Nb2Os in P-3m1, on the lattice of V2Os by LDA -> computed E_g 0.00 eV
barium platinum iridium silicide BaPtIrSi2 in I-4m2, No. 119 by HSE06 -> computed E_g 0.00 eV